Simulation summary

BeZn<sub>2</sub>S<sub>3</sub> [Imm2] was studied in r2SCAN+D3(BJ)-ATM, where its calculated smallest direct gap equals 3.564 eV.
Within HISS+SOC, Ga<sub>5</sub>PAs<sub>3</sub>Sb (010) [Cm] (6.0 Å thin film) is found to have an electron affinity of 4.65 eV.
A neutral Se vacancy defect in In<sub>4</sub>HgSeTe<sub>2</sub> [P2/m] (32-site supercell, all Δμ = 0 relative to the elemental phases) was studied in DFT (PBEsol), where its formation energy equals 1.48 eV.
A (100) slab of YNiO<sub>3</sub> (yttrium nickelate) [Pnma] (11.0 Å thin film) was studied in HSE06 hybrid DFT (remark: doubtful), where its calculated band gap equals 0.66 eV.
Within DFT-LDA, La<sub>3</sub>Au<sub>2</sub>As<sub>4</sub> (110) [C2/m] (7.9 Å thin film) (remark: doubtful: it includes the strain energy of another functional's geometry) is found to have a surface energy of 0.98 J/m².
Within r2SCAN meta-GGA, Ta<sub>2</sub>RuN<sub>3</sub> [P-62m] is found to have a volume of 11.0 Å³ per atom.
SrPt<sub>2</sub>InSb (010) [P2<sub>1</sub>/m] (4.5 Å thin film) was studied in r2SCAN+SOC, where its surface energy equals 0.74 J/m².
Within HSE06 hybrid DFT, Ag<sub>2</sub>CdSiSSe<sub>3</sub> (010) [Cm] (12.2 Å thin film) is found to have a mean distance to the nearest neighbour of 2.358 Å, a distance between the film's outermost nuclei of 12.17 Å and a shortest distance between two atoms of 2.150 Å.